Calculated properties

crystal & symmetry & method & result \\
\hline
CdZnSi$_{2}$O$_{6}$ & R3 & HSE06@PBE & calculated E$_{g}$ 4.73 eV \\
LuInGa$_{2}$O$_{6}$ & R3 & revPBE & atomic volume 12.2 Å^3/atom \\
CoNi & Imma & PBEsol & ρ$_{calc}$ 9.432 g cm⁻³; mean NN distance 2.443 Å; lattice parameter a 4.901 Å; lattice constant b 6.884 Å; unit-cell parameter c 4.910 Å \\
MoAg & R$\bar{3}$m & PBEsol & ρ$_{calc}$ 10.69 g cm⁻³; mean NN distance 2.738 Å; lattice parameter a 2.738 Å; unit-cell parameter c 14.63 Å; shortest interatomic distance involving Mo 2.738 Å \\